| formula | symmetry | theory | calculated VBM–CBM gap [eV] | experiment |
|---|---|---|---|---|
| Ba<sub>3</sub>SeS<sub>2</sub> | P-3m1 | DFT-HSE06 | 2.96 | - |
| Na2MgGeS4 | I-4 | DFT-r2SCAN | 3.44 | - |
| LiAs<sub>3</sub>O<sub>4</sub>Cl<sub>2</sub> | P1 | DFT-r2SCAN | 3.19 | - |
| Li<sub>2</sub>RhAs | F-43m | DFT-r2SCAN | 0.00 | - |
| bismuth oxyiodide | I4/mmm | DFT-HSE06 | 2.31 | BiOI (P4/nmm): band gap 1.89 eV |
| MgIrAl<sub>2</sub> | P4<sub>2</sub>/mnm | DFT-r2SCAN | 0.00 | - |
| K<sub>5</sub>(NO<sub>2</sub>)(OH)<sub>4</sub> | P1 | HSE06+D3 | 4.19 | - |
| YbPd<sub>3</sub>B | Pm-3m | DFT-r2SCAN | 0.00 | - |